DFT results

Within r²SCAN, interstitial O in amorphous In2O3 (charge 0, as a peroxide ion, with O bonded to In at 2.17 Å, In at 2.46 Å, In at 2.46 Å, and O bonded to In at 2.12 Å, In at 2.22 Å) (remark: a learned potential made the glass) is found to have a O-O bond length of 1.496 Å, a highest harmonic wavenumber of the defect's atoms, with the host held of 858 cm-1 and a mean Bader charge of that O of -0.72 e. Within r²SCAN, an O2_i molecule in a-In-Ga-Zn-O at an In:Ga:Zn atomic ratio of 2:3:1 (charge 0, as a triplet O2 molecule, with O bonded to In at 2.56 Å, and O bonded to no metal) (remark: a learned potential made the glass) is found to have a O-O bond length of 1.211 Å, a highest harmonic wavenumber of the defect's atoms, with the host held of 1525 cm-1 and a mean Bader charge of that O of -0.07 e. Within r²SCAN, O2 as a molecular interstitial in an amorphous oxide with cation composition In:Ga = 1:2 (charge -2, as a peroxide ion, with O bonded to Ga at 1.90 Å, In at 2.22 Å, In at 2.39 Å, and O bonded to In at 2.18 Å, In at 2.25 Å) (remark: a learned potential made the glass) is found to have a O-O bond length of 1.496 Å, a highest harmonic wavenumber of the defect's atoms, with the host held of 892 cm-1 and a mean Bader charge of that O of -0.73 e. a defect of charge +2 consisting of holes self-trapped as a peroxide in an amorphous oxide of indium, gallium and zinc in the atomic ratio 5:1:6 (charge +2, as a peroxide ion, with O bonded to Zn at 1.97 Å, Zn at 2.07 Å, Zn at 2.38 Å, and O bonded to Zn at 2.06 Å, In at 2.22 Å, In at 2.43 Å) was studied in r²SCAN (remark: a learned potential made the glass; the holes would rather be in the valence band), where its O-O bond length equals 1.505 Å, its highest harmonic wavenumber of the defect's atoms, with the host held equals 825 cm-1 and its mean Bader charge of that O equals -0.72 e. Within r²SCAN, O2 as a molecular interstitial in an amorphous oxide with cation composition Ga:Zn = 1:5 (charge -1, as a superoxide ion, with O bonded to Ga at 2.11 Å, Zn at 2.26 Å, Zn at 2.34 Å, and O bonded to Zn at 2.05 Å) (remark: a learned potential made the glass) is found to have a O-O bond length of 1.329 Å, a highest harmonic wavenumber of the defect's atoms, with the host held of 1144 cm-1 and a mean Bader charge of that O of -0.42 e. an interstitially incorporated O2 molecule in underdense amorphous InGaZnO4 (density 5.24 g cm⁻³) (charge 0, as a triplet O2 molecule, with O bonded to no metal, and O bonded to no metal) was studied in r²SCAN (remark: a learned potential made the glass), where its O-O bond length equals 1.207 Å, its highest harmonic wavenumber of the defect's atoms, with the host held equals 1602 cm-1 and its mean Bader charge of that O equals -0.02 e. Within r²SCAN, self-trapped holes (a peroxide at charge +2) in amorphous In-Ga-Zn oxide (In:Ga:Zn = 2:1:1) (charge +2, as a peroxide ion, with O bonded to Zn at 2.18 Å, In at 2.22 Å, In at 2.28 Å, and O bonded to In at 2.20 Å, In at 2.45 Å) (remark: a learned potential made the glass) is found to have a O-O bond length of 1.490 Å, a highest harmonic wavenumber of the defect's atoms, with the host held of 839 cm-1 and a mean Bader charge of that O of -0.71 e. interstitial O in amorphous In-Ga-Zn oxide (In:Ga:Zn = 3:2:1) (charge 0, as a peroxide ion, with O bonded to In at 2.35 Å, In at 2.38 Å, In at 2.44 Å, and O bonded to In at 2.13 Å, In at 2.17 Å, In at 2.43 Å) was studied in r²SCAN (remark: a learned potential made the glass), where its O-O bond length equals 1.492 Å, its highest harmonic wavenumber of the defect's atoms, with the host held equals 823 cm-1 and its mean Bader charge of that O equals -0.72 e. an interstitial O2 molecule in amorphous In-Ga-Zn oxide (In:Ga:Zn = 3:1:1) (charge -2, as a peroxide ion, with O bonded to In at 2.22 Å, In at 2.38 Å, and O bonded to In at 2.17 Å, In at 2.23 Å, In at 2.27 Å) was studied in r²SCAN (remark: a learned potential made the glass), where its O-O bond length equals 1.506 Å, its highest harmonic wavenumber of the defect's atoms, with the host held equals 845 cm-1 and its mean Bader charge of that O equals -0.71 e. Within r²SCAN, a defect of charge +2 consisting of holes self-trapped as a peroxide in an amorphous oxide of indium, gallium and zinc in the atomic ratio 1:1:2 (charge +2, as a peroxide ion, with O bonded to Ga at 1.89 Å, Zn at 2.08 Å, and O bonded to Zn at 2.15 Å, In at 2.17 Å, In at 2.37 Å) (remark: a learned potential made the glass; the holes would rather be in the valence band) is found to have a O-O bond length of 1.492 Å, a highest harmonic wavenumber of the defect's atoms, with the host held of 841 cm-1 and a mean Bader charge of that O of -0.70 e. O interstitial in amorphous In-Ga-Zn-O (In:Ga:Zn = 1:3:6) (charge 0, as a peroxide ion, with O bonded to Ga at 1.95 Å, Zn at 2.00 Å, Zn at 2.23 Å, and O bonded to In at 2.31 Å, In at 2.36 Å) was studied in r²SCAN (remark: a learned potential made the glass), where its O-O bond length equals 1.494 Å, its highest harmonic wavenumber of the defect's atoms, with the host held equals 831 cm-1 and its mean Bader charge of that O equals -0.72 e. Within r²SCAN, an O2_i molecule in a-In-Ga-Zn-O at an In:Ga:Zn atomic ratio of 1:1:4 (charge -1, as a superoxide ion, with O bonded to Zn at 2.09 Å, and O bonded to Zn at 2.21 Å, In at 2.33 Å) (remark: a learned potential made the glass) is found to have a O-O bond length of 1.326 Å, a highest harmonic wavenumber of the defect's atoms, with the host held of 1165 cm-1 and a mean Bader charge of that O of -0.40 e.